Within r²SCAN+rVV10 with HSE06 band edges, a film of C2/m TaSb2(10-1) on R3m GeTe(11-20) (remark: this method failed a lab check: a barrier's change between two metals on one substrate) is found to have an electron injection barrier of 0.77 eV. Within r²SCAN with HSE06 band edges, Zr3Ir on a 4H-SiC(000-1) substrate (remark: this method failed its lab check) is found to have an electron injection barrier of 1.45 eV and a hole injection barrier of 1.69 eV. the F-43m InAs(110)/I-42d CuInSe2(110) interface was studied in r²SCAN+rVV10, where its work of separation per unit interface area equals 1.21 J m⁻², its shortest interatomic distance across the interface equals 2.34 Å and its dipole-induced energy shift at the interface equals -0.24 eV. the I-43d Bi4Si3O12(110)/P-3m1 TiS2(0001) heterojunction was studied in r²SCAN+rVV10 with HSE06 band edges, where its valence-band edge of the film above that of the substrate equals -2.05 eV. the C2/c Y2SiO5(20-1)/phosphorene interface, which rearranged was studied in r²SCAN+rVV10 (remark: this method missed its lab check), where its static dielectric constant κ of the film's parent bulk crystal perpendicular to the interface equals 10.8 and its bulk ε∞,zz of the film material (z along the film normal) equals 3.33. Pnma Ni2Si(001) on Cmc21 Al4CO4(110) was studied in r²SCAN+rVV10 (remark: this method failed a lab check: work of separation), where its work of separation per unit area equals 1.00 J m⁻². TiSi(101)/Si(001) contact with B dopant atoms on interfacial Si sites (1.69×10¹⁴ per cm²) was studied in DFT-HSE06 (remark: a lone dopant may differ; an idealized interface; the same calculation in r2SCAN failed its lab check), where its ΦBn equals 0.62 eV and its Schottky barrier height to p-type material, φBp equals 0.54 eV. Zn(0001) on AlF3(10−10) (rhombohedral trifluoride structure) was studied in r²SCAN+rVV10, where its equilibrium interfacial distance d0 equals 2.71 Å. Within DFT-r2SCAN, RuZn3 on an AlN(000-1) substrate is found to have an interface energy of 1.66 J m⁻². Within r²SCAN+rVV10 with HSE06 band edges, a film of Cmcm BaPd(010) on Fd-3m C(110) (remark: this method failed a lab check: a barrier's change between two metals on one substrate) is found to have an electron injection barrier of 3.77 eV and a hole injection barrier of 1.54 eV. CoSn2 on a Si(100) substrate was studied in DFT-r2SCAN, where its interface energy equals 0.76 J m⁻². a film of P6_3/mmc V2AlC(0001) on P6_3/mmc WS2(0001) was studied in r²SCAN+rVV10 with HSE06 band edges (remark: this method failed a lab check: a barrier's change between two metals on one substrate), where its electron injection barrier equals 0.64 eV and its hole injection barrier equals 0.87 eV. Within r²SCAN+rVV10, the Pmn2_1 Cu3AsS4(110)/4H SiC(10-10) interface is found to have a work of separation per unit area of 2.04 J m⁻², a shortest interatomic distance across the interface of 1.87 Å and a dipole-induced potential shift at the interface of 0.01 eV. the Fd-3m ScNi2(110)/P6_3/mmc MnSb(10-10) interface was studied in r²SCAN+rVV10, where its work of separation per unit area equals 2.70 J m⁻², its shortest interatomic distance across the interface equals 2.40 Å and its Φ(film) − Φ(substrate) equals -0.60 eV. Within HSE06+SOC, an InGaP (In content 75%)/InAsP (P content 68.75%) heterostructure grown on In0.9375Ga0.0625P(001) is found to have a conduction-band edge of the second layer above that of the first layer of -0.201 eV, a valence-band edge of the first layer above that of the second layer of -0.173 eV, a calculated band gap of the first layer of 1.399 eV and a calculated band gap of the second layer of 1.025 eV. the rock salt-type NaF(110)–Cr(110) interface was studied in r²SCAN+rVV10, where its equilibrium interfacial distance d0 equals 2.18 Å.